r2SCAN+rVV10 run on bismuth manganite in P63cm, #185 finished: rigidity modulus = 54 GPa, modulus of elasticity in tension = 144 GPa
DFT (r2SCAN) run on potassium oxide in I41/amd, #141 finished: rigidity modulus = 4 GPa, modulus of elasticity in tension = 12 GPa
DFT (r2SCAN) run on In2V4NbSc in P4/mmm, #123 finished: rigidity modulus = 40 GPa, modulus of elasticity in tension = 106 GPa
r2SCAN+D4 run on Cd2SeI2 in Cmc21, #36 finished: rigidity modulus = 7 GPa, modulus of elasticity in tension = 19 GPa
r2SCAN+U run on MnBeF6 in Cc, #9 finished: rigidity modulus = 29 GPa, modulus of elasticity in tension = 61 GPa
r2SCAN+U run on CoFeScO4 in R3m finished: rigidity modulus = 60 GPa, modulus of elasticity in tension = 162 GPa
DFT (r2SCAN) run on Os4CoWSc2B2 in P4/mbm, #127 finished: rigidity modulus = 150 GPa, modulus of elasticity in tension = 382 GPa
r2SCAN+U run on W2ZnO6 in Pmn21, #31 finished: rigidity modulus = 74 GPa, modulus of elasticity in tension = 191 GPa
DFT (r2SCAN) run on YZrNi2Si2 in Pmn21 finished: rigidity modulus = 78 GPa, modulus of elasticity in tension = 198 GPa
DFT (PBEsol) run on Pd2Co2Te in Fdd2, #43 finished: rigidity modulus = 34 GPa, modulus of elasticity in tension = 97 GPa
DFT (r2SCAN) run on Nb2Hf4CrMnN6 in P4mm, #99 finished: rigidity modulus = 144 GPa, modulus of elasticity in tension = 359 GPa
DFT (r2SCAN) run on Co2Rh3Be4 in I4/mmm finished: rigidity modulus = 109 GPa, modulus of elasticity in tension = 279 GPa
DFT (r2SCAN) run on AlBO3 in Pna21 finished: rigidity modulus = 136 GPa, modulus of elasticity in tension = 320 GPa
r2SCAN+U run on Cu2Lu2O7 in Fd-3m, #227 finished: rigidity modulus = 72 GPa, modulus of elasticity in tension = 192 GPa
DFT (r2SCAN) run on Co7Sc12B16 in P6/mmm, #191 finished: rigidity modulus = 89 GPa, modulus of elasticity in tension = 226 GPa
r2SCAN+rVV10 run on VNb2S4 in P-31m, #162 finished: rigidity modulus = 77 GPa, modulus of elasticity in tension = 185 GPa
DFT (r2SCAN) run on Co7Ni2Al in P2/m finished: rigidity modulus = 79 GPa, modulus of elasticity in tension = 209 GPa
DFT (r2SCAN) run on Ni3Bi2S2 in C2/m finished: rigidity modulus = 20 GPa, modulus of elasticity in tension = 54 GPa
DFT (r2SCAN) run on Ta6C5 in C2/m, #12 finished: rigidity modulus = 183 GPa, modulus of elasticity in tension = 452 GPa
DFT (r2SCAN) run on phosphorus oxynitride in Cmcm, #63 finished: rigidity modulus = 188 GPa, modulus of elasticity in tension = 446 GPa
DFT (r2SCAN) run on NbTaO4 in P21, #4 finished: rigidity modulus = 88 GPa, modulus of elasticity in tension = 236 GPa
DFT (r2SCAN) run on Mn2Fe3Ga in P-3m1 finished: rigidity modulus = 63 GPa, modulus of elasticity in tension = 161 GPa
r2SCAN+rVV10 run on ReCu2Cl6 in P-3, #147 finished: rigidity modulus = 9 GPa, modulus of elasticity in tension = 24 GPa
DFT (PBEsol) run on MoMnN in Pmn21, #31 finished: rigidity modulus = 117 GPa, modulus of elasticity in tension = 303 GPa